Task: estimate the r²SCAN+rVV10 with HSE06 band edges result for a F-site vacancy (VF) in C₁₈H₆F₆N₂O₄ (P2₁/c, No. 14) (site 4e at 0.33 0.02 0.72, in equilibrium with the phases into which the crystal would decompose) (remark: further charges may be stable).
Answer: formation energy with Fermi level in mid gap 1.44 eV

Q: What does r²SCAN with HSE06 band edges give for an O-site vacancy (VO) in rhombohedral indium oxide (remark: further charges may be stable)?
A: The transition level above valence band (+2/+1) is 2.46 eV, the transition level below conduction band (+2/+1) is 0.27 eV, the transition level above valence band (+1/0) is 2.60 eV and the transition level below conduction band (+1/0) is 0.14 eV.

Task: estimate the r²SCAN with HSE06 band edges result for an Ag self-interstitial (Agᵢ) in Ag₂PO₃F (silver monofluorophosphate) (C2/c, No. 15) (in the growth that favours it most) (remark: further charges may be stable).
Answer: formation energy with Fermi level in mid gap 0.99 eV

Q: What does DFT-r2SCAN give for the (011̄2) face of gadolinium copper oxide (GdCuO₂) (R3̄m, No. 166) (O termination above GdCu, from the bulk band edges)?
A: The electron affinity is 1.78 eV.

Q: What does DFT-r2SCAN give for the (101) face of alpha-silver antimony sulfide (C2/c, No. 15) (half a layer of Ag termination above S, from the bulk band edges)?
A: The ionization potential is 5.14 eV.

Task: estimate the DFT-r2SCAN result for the (001) face of CaO₂ (calcium peroxide) (I4/mmm, No. 139) (O termination above Ca).
Answer: outer atoms move out from slab middle (O) 0.01 Å

Task: estimate the r²SCAN+rVV10 result for a configurationally random alloy of (BiₓSb₁₋ₓ)₂Te₃ (x = 0.1) (R3̄m, No. 166).
Answer: volume 33.0 Å³/atom

Q: What does DFT-HSE06 give for Se on the S site next to a S-site vacancy (SeS–VS) in 2H-molybdenum disulfide (P6₃/mmc, No. 194) (remark: Se_S–v_S(-1) has its parts in two layers; shallow levels aren't counted)?
A: The lowest stable charge is -1 e.